Computed values

Within PBEsol+U, AgCu₃Nb₄O₁₂ [P1] (remark: doubtful: it includes the strain energy of another functional's geometry) is found to have an energy relative to the composition-weighted average of CuNbO₃ and AgNbO₃ in their P21/c forms of 10.80 meV per atom.